crystal  symmetry  method  result
F<sub>9</sub>K<sub>3</sub>LiZn<sub>2</sub>  P-3m1  DFT (r2SCAN)  E<sub>form</sub> -2.75 eV atom⁻¹
C<sub>16</sub>H<sub>16</sub>NO<sub>2</sub>Ru  P-1  r²SCAN+rVV10  energy above the ground-state hull 169 meV atom⁻¹; cohesive energy of the solid 5.07 eV atom⁻¹; density 1.77 g cm⁻³